Calculated properties

compound	symmetry	case	functional	remark	result
AgMnInTe3	P1	point defect V_Ag^0, 36-atom cell	HSE06 hybrid DFT	doubtful	total spin magnetic moment of the cell 0.000 Bohr magnetons; maximum local spin moment 4.477 Bohr magnetons
Cs2AgCl	Cmcm	(001) facet, 14.6 Å film	AM05	-	work function 1.22 eV
RhNi3	Pm-3m	(111) facet, 8.2 Å film	HSE06 hybrid DFT	doubtful	electronic density of states near the Fermi level (within about 0.2 eV) 0.272 states/eV per atom
Ca3InGa	Cmcm	(001) facet, 5.3 Å film	r2SCAN meta-GGA	-	work function 3.00 eV
La2STe2	Cmc21	(010) surface, 8.8 Å film	DFT (PBEsol)	-	IP 4.02 eV
Ca2MnBr6	-	sheet	DFT-LDA	-	maximum local spin moment 4.288 Bohr magnetons
Zr4In2AlGa	P4/mmm	-	r2SCAN meta-GGA	-	a-axis lattice constant 3.074 Å; lattice constant c 8.649 Å; crystal density 7.023 g cm⁻³; average nearest-neighbour interatomic distance 2.974 Å; average bond length from Al to its 12 closest atoms 2.985 Å; average bond length from Ga to its 12 closest atoms 2.985 Å
PdTa2Te6	C2/m	-	rVV10	-	atomic volume 28.5 Å³/atom